First-principles data

PdPtF$_{6}$ (P2$_{1}$/c)
functional: r²SCAN
B/G: 2.13
v$_{l}$: 3.19 km s⁻¹
transverse sound velocity: 1.71 km s⁻¹
v$_{m}$: 1.91 km s⁻¹
Debye temperature T$_{D}$: 239 K
κ$_{min}$: 0.65 W/mK

TaNiAu (Imm2)
functional: r²SCAN
remark: metallic, and in good metals electrons carry most of the heat
B/G: 3.85
v$_{l}$: 4.28 km s⁻¹
transverse sound velocity: 1.88 km s⁻¹
v$_{m}$: 2.12 km s⁻¹
Debye temperature T$_{D}$: 256 K
κ$_{min}$: 0.73 W/mK

CaMo3(BO3)4 (C2)
functional: r²SCAN+U
B/G: 3.01
v$_{l}$: 7.49 km s⁻¹
transverse sound velocity: 3.59 km s⁻¹
v$_{m}$: 4.04 km s⁻¹
Debye temperature T$_{D}$: 542 K
κ$_{min}$: 1.7 W/mK

Cu$_{5}$S$_{4}$ (I-42m)
functional: r²SCAN
remark: metallic, and in good metals electrons carry most of the heat
B/G: 3.06
v$_{l}$: 5.07 km s⁻¹
transverse sound velocity: 2.42 km s⁻¹
v$_{m}$: 2.72 km s⁻¹
Debye temperature T$_{D}$: 319 K
κ$_{min}$: 0.86 W/mK

Ca$_{3}$Mn$_{2}$W$_{2}$O$_{12}$ (P1)
functional: r²SCAN+U
B/G: 1.82
v$_{l}$: 6.53 km s⁻¹
transverse sound velocity: 3.68 km s⁻¹
v$_{m}$: 4.09 km s⁻¹
Debye temperature T$_{D}$: 534 K
κ$_{min}$: 1.5 W/mK

LaHf$_{4}$Se$_{8}$ (R-3m)
functional: r²SCAN+rVV10
remark: metallic, and in good metals electrons carry most of the heat
B/G: 1.58
v$_{l}$: 3.69 km s⁻¹
transverse sound velocity: 2.16 km s⁻¹
v$_{m}$: 2.39 km s⁻¹
Debye temperature T$_{D}$: 240 K
κ$_{min}$: 0.51 W/mK

α-Eu$_{2}$GeS$_{4}$
functional: r²SCAN
B/G: 1.72
v$_{l}$: 3.71 km s⁻¹
transverse sound velocity: 2.12 km s⁻¹
v$_{m}$: 2.36 km s⁻¹
Debye temperature T$_{D}$: 241 K
κ$_{min}$: 0.52 W/mK

BiO(IO$_{3}$) (Pca2$_{1}$)
functional: r²SCAN+rVV10
B/G: 1.79
v$_{l}$: 3.96 km s⁻¹
transverse sound velocity: 2.24 km s⁻¹
v$_{m}$: 2.49 km s⁻¹
Debye temperature T$_{D}$: 302 K
κ$_{min}$: 0.78 W/mK

Zr$_{2}$NiRuSb$_{2}$ (I-42d)
functional: r²SCAN
B/G: 1.93
v$_{l}$: 5.43 km s⁻¹
transverse sound velocity: 3.01 km s⁻¹
v$_{m}$: 3.35 km s⁻¹
Debye temperature T$_{D}$: 367 K
κ$_{min}$: 0.86 W/mK

MnCoGa (I4mm)
functional: r²SCAN
remark: metallic, and in good metals electrons carry most of the heat
B/G: 2.19
v$_{l}$: 5.63 km s⁻¹
transverse sound velocity: 3.00 km s⁻¹
v$_{m}$: 3.35 km s⁻¹
Debye temperature T$_{D}$: 427 K
κ$_{min}$: 1.2 W/mK

CaMn7O12 (Im-3)
functional: r²SCAN+U
remark: metallic, and in good metals electrons carry most of the heat
B/G: 2.42
v$_{l}$: 7.82 km s⁻¹
transverse sound velocity: 4.03 km s⁻¹
v$_{m}$: 4.52 km s⁻¹
Debye temperature T$_{D}$: 623 K
κ$_{min}$: 1.9 W/mK

Ag7Zn (Fm-3m)
functional: r²SCAN
remark: metallic, and in good metals electrons carry most of the heat
B/G: 3.84
v$_{l}$: 3.73 km s⁻¹
transverse sound velocity: 1.64 km s⁻¹
v$_{m}$: 1.85 km s⁻¹
Debye temperature T$_{D}$: 215 K
κ$_{min}$: 0.59 W/mK

BaPt$_{2}$Al$_{9}$ (I4$_{1}$/amd)
functional: r²SCAN
remark: metallic, and in good metals electrons carry most of the heat
B/G: 1.78
v$_{l}$: 5.21 km s⁻¹
transverse sound velocity: 2.95 km s⁻¹
v$_{m}$: 3.28 km s⁻¹
Debye temperature T$_{D}$: 375 K
κ$_{min}$: 0.91 W/mK

MnFeSe$_{2}$ (P-4m2)
functional: r²SCAN+rVV10
B/G: 1.45
v$_{l}$: 3.03 km s⁻¹
transverse sound velocity: 1.82 km s⁻¹
v$_{m}$: 2.01 km s⁻¹
Debye temperature T$_{D}$: 214 K
κ$_{min}$: 0.47 W/mK

LaNiIn2 (Cmcm)
functional: r²SCAN
remark: metallic, and in good metals electrons carry most of the heat
B/G: 2.54
v$_{l}$: 3.75 km s⁻¹
transverse sound velocity: 1.91 km s⁻¹
v$_{m}$: 2.14 km s⁻¹
Debye temperature T$_{D}$: 225 K
κ$_{min}$: 0.53 W/mK

MgCoSn$_{2}$ (Cmcm)
functional: r²SCAN
remark: metallic, and in good metals electrons carry most of the heat
B/G: 2.08
v$_{l}$: 4.55 km s⁻¹
transverse sound velocity: 2.46 km s⁻¹
v$_{m}$: 2.75 km s⁻¹
Debye temperature T$_{D}$: 306 K
κ$_{min}$: 0.74 W/mK